DFT results

[r²SCAN] Na3(H2SO4)(HSO4)3 (P1): calculated min. direct gap = 6.56 eV
[HSE] trigonal Al2CuLa3O9 (P-3m1, No. 164): calculated min. direct gap = 2.65 eV
[r2SCAN+rVV10] orthorhombic Al3IS3 (Pnma, No. 62): calculated min. direct gap = 2.13 eV, calculated Eg (with SOC) = 2.08 eV
[HSE] orthorhombic titanium(IV) oxide (Pnma, No. 62): calculated min. direct gap = 4.96 eV, calculated Eg (with SOC) = 4.77 eV; vs measured: TiO2 (TiO2(B)): band gap 3.0 eV (n-type); TiO2 (anatase, I41/amd): smallest direct gap 3.5 eV